DFT results

We ran HSE06 on a (110) film of Pb3SnSe4 (about 12 Å thick ({100} on the underlying cubic axes), with Zn for the outermost Sn) and found that its theoretical minimum direct band gap is 1.072 eV.
When a Sr2CoPtO6(100) slab [I4/m, tetragonal] (10.5 Å thick) is calculated with r2SCAN, the electronic DOS in a window of about ±0.2 eV centered on the Fermi energy is 0.308 states/eV per atom, the spin polarisation in the vicinity of the Fermi level is -44.99 % and the maximum local spin moment is 2.825 Bohr magnetons.
We ran r2SCAN on the neutral S(Se) defect in a sheet of Sn3S4Se2 (36-atom supercell) and found that its vertical height h between the lowest and highest atoms is 3.082 Å, its average outward breathing displacement of the defect's nearest neighbours is -0.004 Å and its maximum host-atom displacement is 0.032 Å.
When Tl substituting for Ga in ZrAuGaSn [Pmmm] (1 in 8) is calculated with r2SCAN, the ΔE_sub is 0.91 eV.
When the Pd(Si) defect (site 2 of 3) in breyite (monocalcium silicate) (site fraction 1/6) is calculated with PBEsol, the ΔE_sub is 9.58 eV.
We ran GAM on γ-Ti3O5 [C2/c] and found that its electronic DOS in a window of about ±0.4 eV centered on the Fermi energy is 0.775 states/eV per atom.
We ran SOGGA on a B2 VRu(110) slab (8.4 Å thick) and found that its electronic DOS in a window of about ±0.2 eV centered on the Fermi energy is 1.059 states/eV per atom.
When In substituting for Al in CuZn2AlTe4 [I-42m] (1 in 5) is calculated with r2SCAN, the ΔE_sub is 0.31 eV.
We ran SevenNet-l3i5 (machine-learned potential) on ordered Ta0.5Nb0.5CoP [Pmn21, orthorhombic] and found that its B0 is 239 GPa.
When the neutral V(Mg) defect in MgNiIn5 [P4/mmm, tetragonal] (28-atom supercell) is calculated with r2SCAN, the average outward breathing displacement of the defect's nearest neighbours is -0.046 Å and the maximum host-atom displacement is 0.068 Å.
We ran r2SCAN on TaNbO5 [C2, monoclinic] and found that its unit-cell parameter a is 12.83 Å, its lattice parameter b is 4.880 Å, its cell parameter along the c axis is 5.554 Å and its cell angle beta (conventional cell) is 104.1 deg.
When the (110) surface of K2MnHgCl6 [P-1] (10.8 Å film) is calculated with HSE06 (remark: not the ground state), the E_vac − E_CBM is 3.75 eV.
When the (100) surface of Cs2MgCl4 [I4/mmm] (7.6 Å film) is calculated with r2SCAN, the E_vac − E_CBM is 1.19 eV.
We ran r²SCAN+SOC on the Sn(In) defect (14-fold site) in ordered Sr0.5Ca0.5LaIn2 [R-3m, rhombohedral] (site fraction 1/16) (remark: doubtful: it includes the strain energy of another functional's geometry) and found that its ΔE_sub is -0.36 eV.
We ran LDA on the neutral V(Sn) defect in WTiSn2S8 [C2/m, monoclinic] (24-atom supercell, referenced to the pure elements) (remark: doubtful: it includes the strain energy of another functional's geometry) and found that its ΔEf is 3.08 eV.
When a Co4PdAl5(101) slab [P4/mmm, tetragonal] (5.5 Å thick) is calculated with HSE06 (remark: doubtful: it includes the strain energy of another functional's geometry), the surface energy is 1.69 J/m^2.
When Pt2Fe2NiSi2 [Cm, monoclinic] is calculated with SevenNet-0 (machine-learned potential), the arithmetic mean of the Voigt and Reuss shear moduli is 43.30 GPa, the polycrystalline Young's modulus (Hill) is 120.8 GPa, the highest zone-center phonon frequency of the computed cell is 324.5 cm⁻¹, the Poisson's ratio (Hill) is 0.394, the longitudinal wave speed cL in a polycrystal is 4.661 km s⁻¹ and the transverse sound velocity vt of the polycrystalline aggregate is 1.948 km s⁻¹.
When the neutral V(Y) defect in Y3IrRhPtZn3 [P3, trigonal] (27-atom supercell) is calculated with r2SCAN, the average outward breathing displacement of the defect's nearest neighbours is -0.049 Å and the maximum host-atom displacement is 0.264 Å.
We ran EAM (force field) on an Ag7Cu3(010) slab [Amm2, orthorhombic] (4.0 Å thick) and found that its surface energy is 1.02 J/m^2.
When SnSi3CGe3 [R3m] is calculated with PET-OMat-S (machine-learned potential), the volume per atom is 20.5 Å^3/atom.
When a TiMnSb(010) slab [Pnma, orthorhombic] (7.6 Å thick) is calculated with PBEsol (remark: doubtful), the surface energy is 1.61 J/m^2.
We ran PBEsol+U on the Bi(V) defect (site 2 of 3) in Ba5V5O14 [P-3m1, trigonal] (site fraction 1/5) and found that its electronic DOS in a window of about ±0.4 eV centered on the Fermi energy is 0.201 states/eV per atom, its spin polarisation in the vicinity of the Fermi level is 3.63 %, its M_tot per cell is 2.813 Bohr magnetons and its maximum local spin moment is 1.625 Bohr magnetons.
When the F(O) defect in Cs2Rb2OBr2 [I4/mmm, tetragonal] (site fraction 1/5) is calculated with HSE06, the ΔE_sub is -1.78 eV.
When the (100) surface of Y2Pd2Cu3 [C2/m] (8.9 Å film) is calculated with r2SCAN, the work function Φ is 3.29 eV.
When the (110) surface of TaSi2C3 [Cmc21] (14.8 Å film) is calculated with r2SCAN, the work function Φ is 3.47 eV.
We ran PBEsol on a PtNi3(10-10) slab [R-3m, rhombohedral] (4.5 Å thick) and found that its electronic DOS in a window of about ±0.2 eV centered on the Fermi energy is 1.859 states/eV per atom, its spin polarisation in the vicinity of the Fermi level is -71.90 % and its maximum local spin moment is 0.867 Bohr magnetons.
When the O(F) defect (2-fold site) in Rb2TiF5 [P4/mmm, tetragonal] (site fraction 1/20) is calculated with GAM (remark: doubtful: it includes the strain energy of another functional's geometry), the ΔE_sub is 0.12 eV.
We ran vdW-DF3-opt2 on the neutral Pd(Ti) defect in Sr2TiPd3As4 [P-4m2, tetragonal] (40-atom supercell) and found that its electronic DOS in a window of about ±0.4 eV centered on the Fermi energy is 0.422 states/eV per atom.
When Cr substituting for Si in Zr2Si [I4/mcm] (1 in 8) is calculated with r2SCAN, the ΔE_sub is 3.98 eV.
We ran PBEsol on the Ge(Si) defect (next to 4 Ni, 2 Rh and 4 Si) in RhNiSi2 [P4mm, tetragonal] (site fraction 1/16) and found that its electronic DOS in a window of about ±0.4 eV centered on the Fermi energy is 0.387 states/eV per atom.
We ran PBEsol on CdHg4STe4 [Imm2] and found that its frequency of the lowest Γ-point optical mode (negative values denote imaginary frequencies) is 19.56 cm⁻¹.
When a (001) film of PtPd8Sn2 (about 12 Å thick (on the ordered crystal's own axes), with Au for the outermost Pd) is calculated with PBEsol (remark: doubtful), the electronic DOS in a window of about ±0.2 eV centered on the Fermi energy is 0.575 states/eV per atom.